[HSE06 hybrid DFT] monoclinic HfO2, Nb–Mg defect pair (Nb_Hf–Mg_Hf), lowest-energy configuration for each charge state (remark: the supercell may bias an open shell's anisotropy; not checked against measurements): lowest eigenvalue of the elastic dipole tensor in charge state -2, with the Fermi level at the VBM (positive for lattice expansion) = -4.8 eV, intermediate principal double-force moment of the defect (elastic dipole, positive = expansive), charge -2, Fermi level at the top of the valence band = -2.7 eV, most positive principal value of the elastic dipole tensor for charge state -2, Fermi level pinned at the VBM (positive for an expansive defect) = 4.7 eV
[rev-vdW-DF2] (101)-oriented alpha-cristobalite SiO2 with 4.9 Q3 Si-OH surface sites per nm², band of the O-H stretch of OH bonded to Si (one mode per cell) at the reacting site after the step O-HfCl3* + H2O2 → O-HfCl2(OOH)* + HCl (earlier: HfCl4 binds at O-H and loses Cl as HCl), lateral cell size 1.6 nm² (remark: the product may have lower forms): average bond length for the stretching mode = 0.974 angstrom
[B3LYP-D4/C-PCM] the aqueous cleavage of the Si-O bond of SiF-O at a corner of the prism Si6O9, on the edge between its two triangles, whose other corners bear H (a cluster model of SiO2) by HF with H3O⁺, 3 further explicit waters, etchant at 1 mol/L, its parts already together, associative path (remark: this method missed its lab check): rise in G at 25 °C evaluated between the same two points as the ωB97M-V barrier = 62.9 kJ/mol
[LAK on r²SCAN geometries] amorphous oxide of In and Zn in the atomic ratio 1:5, Zn atom (bonded to 5 O at 2.00 to 2.16 Å), quenched structure 3, no defects (remark: such values missed their lab check; a learned potential made the glass): nuclear quadrupole coupling constant C_Q of ⁶⁷Zn = 19.5 MHz
[r²SCAN+rVV10//rev-vdW-DF2] the reaction AlH2(Cp)* → AlH2* + (Cp)* on Al/Cu-terminated η2-CuAl(001) (axes b < c < a) (remark: this method puts whole depositions too far uphill): reaction energy for separately adsorbed reactants and products = -0.03 eV
[LC-ωPBE-D3(BJ)/SMD//B3LYP-D4] Hf-O bond cleavage in the Hf(OH)3-OTi(OH)3 cluster model of doped or mixed HfO2 by HCl in aqueous solution, route starting with metal binding of the new group, in 1 M pre-associated etchant with 3 extra explicit solvent waters (remark: this method missed its lab check; includes the metal's uptake of water; the metal may hold too few waters; forms with a further bridge, which can be much lower, were left out): ΔGPC relative to isolated reactants (T = 25 °C) = -62.9 kJ/mol
[RPBE//r²SCAN+rVV10] hydroxylated monoclinic-phase ZrO2(-111) slab with 2.3 on-top OH, 2.3 bridging OH and 2.3 H2O per nm², reaction O-H* + Zr(NMe2)4 → O-Zr(NMe2)3* + HNMe2 (first ligand exchange), 1.33 nm² slab cell (remark: not checked against measurements; includes a rearrangement after desorption; other bonds change too): energy required to desorb the gaseous product = -0.74 eV
[LAK on r²SCAN geometries] Sb-site-doped AlSb (F-43m) with 2.7×10²⁰ Te atoms per cm³ (1.56% of that sublattice), periodic doping, neutral charge state, lattice vectors held at pristine r2SCAN+rVV10 values, SOC off (remark: the same calculation in HSE06 missed its lab check): calculated shift in bandgap energy from the undoped to the doped crystal (host-like band edges) = -0.008 eV